{"formula": "Si(111) whose top-layer Si atoms each carry one H", "case": "etch step (*Si)2SiF2 + HF(g) + NH3(g) → (*Si)SiF3 + *SiH + NH3(g) (HF breaking the Si-Si back bond, with NH3 as the proton's relay; once the site has reacted with 1 HF), simulation cell with a 1.15 nm² cross-section parallel to the surface", "xc": "transition-state theory on ωB97M-V//r2SCAN+rVV10", "remark": "r2SCAN+rVV10 missed its lab check on barriers", "log10 of the rate constant of crossing the barrier in s⁻¹ (from an intermediate, 25 °C)": 2.7, "log10 of the rate constant of crossing the barrier in s⁻¹ (from an intermediate, 250 °C)": 7.3, "log10 of the rate constant of crossing the barrier in s⁻¹ (from an intermediate, 600 °C)": 9.8}
{"formula": "AlN(10-10), with one NH2 on each top Al and one H on each top N", "case": "reaction N-H* + WF6 → N-WF5* + HF (first ligand exchange), 0.93 nm² cell", "xc": "transition-state theory on r2SCAN+rVV10", "remark": "this method missed its lab check on barriers; other bonds change too", "log10 of the rate constant of crossing the barrier in s⁻¹ (from the adsorbed state, 100 °C)": 2.6, "log10 of the rate constant of crossing the barrier in s⁻¹ (from the adsorbed state, 200 °C)": 4.9, "log10 of the rate constant of crossing the barrier in s⁻¹ (from the adsorbed state, 300 °C)": 6.4, "log10 of the rate constant of crossing the barrier in s⁻¹ (from the adsorbed state, 400 °C)": 7.4}